DFT results

## CsRbSnBrCl5 in Imm2
rev-vdW-DF2 results
remark: doubtful: it includes the strain energy of another functional's geometry
mixing enthalpy with respect to F-43m CsRbSnBr6 and F-43m CsRbSnCl6: 3.053 meV/atom